Crystal  Case  Theory  Remark  Peak total electron-impact ionization cross section [Å²]  Electron energy at the peak of the ionization cross section [eV]
gaseous ZrCp(NMe2)  name: (cyclopentadienyl)(dimethylamido)zirconium  binary-encounter-Bethe (BEB) theory on Hartree-Fock orbitals with an ωB97M-V threshold  not checked against measurements; Hartree-Fock's electronic state may differ from DFT's  24.4  70